Q: What does r²SCAN+rVV10 give for monoclinic RaSeS (C2/m, #12)?
A: The density is 5.90 g/cm³ and the cohesive energy is 4.04 eV/atom.

Task: estimate the GGA-PBE result for tetragonal K-Au-Sn compound KAu₄Sn₂ (I4/mcm, #140).
Answer: calculated band gap 0.00 eV

Task: estimate the r2SCAN meta-GGA result for cubic tripotassium orthovanadate (P2₁3, #198).
Answer: net magnetic moment 0.00 μB per atom

Task: estimate the PBEsol result for Si: silicon with 1 C added and 3 Si removed, in charge state −2, structure 7dd8a9.
Answer: energy from the start -2.11 eV